Simulation summary

At the optB88-vdW//rev-vdW-DF2 level, the reaction W(CO)6(g) + chd(g) → W(s) + C6H6(g) + 1/2 CHCCHCHCCH(g) + 3 CO2(g) (chd: 1,3-cyclohexadiene) (remark: this method missed its lab check, putting depositions too far uphill) shows an electronic reaction energy of 0.18 eV, a reaction free energy with each gas at 1 bar (200 °C) of -1.24 eV, a reaction free energy with each gas at 1 bar (300 °C) of -1.52 eV and a reaction free energy with each gas at 1 bar (400 °C) of -1.80 eV.

According to DFT-r2SCAN, substitutional K in Au (space group Fm3̄m) has a Bader charge of K of 0.68 e, a magnetic moment of K of 0 μB, a relaxation volume of 11.5 Å³ and a shortest K-Au distance of 3.02 Å.

At the r²SCAN+rVV10 level, AlGaTe₃ quintuple layer of α-In₂Se₃ type (Te-Ga-Te-Al-Te from the top) (the polar form is the one with its fourfold metal below, in a form with sixfold metals and the middle anion off-centre, on its own relaxed lattice) (remark: not checked against measurements; the gap closes away from the polar form, so it's sensitive to the k-mesh; the polar form is unstable) shows an energy relative to the polar form of -25.15 meV per 5-atom cell.

At the TASK level, O-vacancy defect near the interface of an amorphous Y₂O₃ film on amorphous SiO₂ (1.3 Å from interface 1 in a-SiO₂, coordinated by 2 Si and 1 Y) (remark: one site in one model; a metastable level in HSE06; includes a wider rearrangement of the stack; not converged with the cell's size; the same calculation in HSE06 missed its lab check) shows a transition level above valence band of amorphous Y2O3 (+2/+1) of 2.19 eV and a transition level above valence band of amorphous Y2O3 (+1/0) of 0.69 eV.

At the r²SCAN ΔSCF on r²SCAN+rVV10 geometries level, a C atom (in C7H9MgO3; bonded to H, 2 C and Mg) of the adsorbed product of the step O-Mg(EtCp)* + O3 → O-Mg(EtCpO3)* (earlier: Mg(EtCp)2 binds at O-H and loses EtCp as EtCpH) on α-cristobalite SiO2(101) with 4.9 single silanols per nm² (coverage 0.61 per nm²) (remark: not checked against measurements; the product may have lower forms) shows a core-level C 1s binding-energy shift (relative to C bonded to H, 2 C and Mg in gaseous Mg(EtCp)2, C-C 1.42 Å, C-Mg 2.32 Å) of -0.94 eV, an initial-state part of the C 1s shift (relative to C bonded to H, 2 C and Mg in gaseous Mg(EtCp)2, C-C 1.42 Å, C-Mg 2.32 Å) of -0.36 eV and a final-state (screening) part of the C 1s shift (relative to C bonded to H, 2 C and Mg in gaseous Mg(EtCp)2, C-C 1.42 Å, C-Mg 2.32 Å) of -0.58 eV.

At the PBEsol ΔSCF on r²SCAN+rVV10 geometries level, a C atom (in C6H18N3Ti; bonded to 3 H and N; one of 6 alike) of reacted Ti(NMe2)4 (split into C6H18N3Ti (on O and Zn) and C2H6N (on Ga)) on pristine surface of amorphous InGaZnO₄ (adsorbed at an areal density of 0.86/nm²) (remark: not checked against measurements; one small patch, and a learned potential made the glass; other products may be lower) shows a core-level C 1s binding-energy shift (relative to C bonded to 3 H and N in gaseous Ti(NMe2)4, a mean over 8 such atoms) of 0.88 eV.

At the rev-vdW-DF2 level, Mo(CO)6 adsorbed on bare TiN(111), ending in Ti (coverage 1.08 per nm², intact) (remark: the same calculation in r2SCAN+rVV10 missed its lab check) shows an adsorption energy (negative if bound) of -9.69 eV.

According to r²SCAN+rVV10, the band of the symmetric Si-H stretch of SiH2 bonded to two Ge (one mode per cell) at the reacting site before the step SiH2* → SiH* + H* (bridging neighbouring atoms of two dimers in one row (Ge and Ge)) on otherwise pristine 2×1-reconstructed silicon (001) surface (2.4 nm² surface cell) has a mean length of the stretching bonds of 1.490 Å and a Cartesian force constant between the bond's two atoms (along the bond) of 16.4 eV/Å².

At the LAK on r²SCAN geometries level, an O atom (bonded to 2 In and 2 Zn; 2.96 Å from the defect) at an O vacancy holding one H (charge -1; as H on metal; the missing O was bonded to 1 In, 1 Ga and 1 Zn; nearest metals Zn at 1.7 Å, Ga at 1.7 Å, In at 2.3 Å, In at 2.8 Å and Zn at 3.2 Å) in amorphous InGaZnO_x (In/Ga/Zn molar ratio 2/1/3) (remark: such values missed their lab check; a learned potential made the glass; it may ionize in a larger cell; metals trap two of the electrons, and in HSE06 such forms are almost never as stable as charge +1) shows a quadrupole coupling C_Q of ¹⁷O of -3.02 MHz.

According to r²SCAN ΔSCF on r²SCAN+rVV10 geometries, a surface O atom (bonded to Al, and to W of the adsorbate; level with the adsorbate-free surface's top heavy atom) beside intact adsorbed WF6 on AlN(10-10), with one OH on each top Al and one H on each top N (coverage 1.08 per nm²) (remark: its lab check passed, but had no case like this; the surface is metastable, as it has a lower form; partly dissociated, with a bond stretched by over 18%; at best metastable, as a reacted form is lower; a bond of the surface opens) has a core-level O 1s binding energy (from the vacuum level of the adsorbate-free surface, calibrated to one measured line) of 536.51 eV.

At the PBEsol on r²SCAN+rVV10 geometries level, Sr substituting for Hf paired with an O vacancy at the 180° domain wall on (100) in polar orthorhombic (Pca2₁) Hf₀.₅Zr₀.₅O₂ (tetragonal pattern inverted, polar layers in registry, alternating cation planes along c, charge state 0, defect components at fractional (0, 0, 0) and (0.25, -0.25, 0.25) of the non-polar parent, O site with 3-fold coordination, 51 Å² of wall area per defect, wall motion with oxygen crossing the cation plane) (remark: not checked against measurements) shows a barrier for the same area of wall without the defect of 0.116 eV.

According to rev-vdW-DF2//r²SCAN+rVV10, bare Rh(111) following fluorine adsorption, 1.3 × 10¹⁴ cm⁻² F added (0.75 nm² supercell) (remark: its electronic state is in doubt; r2SCAN+rVV10 missed its lab check on level shifts; r2SCAN+rVV10's magnetism here may be an artefact) has a work function of 5.64 eV and a change in work function from the unmodified surface of 0.19 eV.

At the rev-vdW-DF2 level, CH₂OH* on (CH₃)₃CN-precovered Mo(110), 2.9 (CH₃)₃CN nm⁻² (supercell area of 1.75 nm²) shows a shortest bond from adsorbate C to surface Mo of 2.25 Å, a shortest bond from adsorbate O to surface Mo of 2.25 Å, a longest C-H bond length within the adsorbate of 1.13 Å, a C-O bond length within the adsorbate of 1.49 Å and a O-H bond length within the adsorbate of 0.98 Å.

At the rev-vdW-DF2 level, one Mn atom in Cu(100) (substitutional site, top surface layer) (remark: this method missed its lab check on pure metals) shows a substitution energy (Mn taken from a free Mn atom, Cu returned to solid Cu) of -3.35 eV and a segregation energy (from the like site 5.4 Å deep, negative if this site is favored) of 0.10 eV.

According to ωB97X-D3(BJ), the transition state of the gas-phase protolysis Ta(NH2)2Cl3 + NH3 → Ta(NH2)3Cl2 + HCl (singlet path) has a magnitude of the imaginary frequency of 454 cm-1 and a total Hirshfeld charge on the first reactant's atoms of -0.06 e.

At the r²SCAN+rVV10//rev-vdW-DF2 level, the reaction Al(acac)(CH3)* → Al(CH3)* + acac* on Al/Cu-terminated η2-CuAl(001) (axes b < c < a) (acac: acetylacetonate) (remark: the same calculation in rev-vdW-DF2 missed its lab check) shows an activation barrier from the adsorbed reactant of 1.94 eV.